Calculated properties

the gas-phase reaction Cu(nacnac)(PH3) → Cu(nacnac) + PH3 (nacnac: N,N'-dimethyl-2,4-pentanediiminato) was studied in PBE0-D3(BJ), where its Cu-P bond length to the leaving ligand in the reactant equals 2.121 angstrom, its total bond order to the leaving ligand (Wiberg-Mayer analysis) equals 0.48, its relaxed force constant of the breaking bond equals 157 N/m, its Σq_Bader over the atoms of the leaving ligand, reactant state equals 0.09 e and its electronic dissociation energy to unrelaxed fragments equals 146 kJ mol⁻¹.

the gas-phase reaction Cu(acac)(PEt3) → Cu(acac) + PEt3 (acac: acetylacetonato) was studied in PBE0-D3(BJ), where its Cu-P bond length to the leaving ligand in the reactant equals 2.126 angstrom, its total bond order to the leaving ligand (Wiberg-Mayer analysis) equals 0.55, its relaxed force constant of the breaking bond equals 174 N/m, its Σq_Bader over the atoms of the leaving ligand, reactant state equals 0.23 e and its electronic dissociation energy to unrelaxed fragments equals 220 kJ mol⁻¹.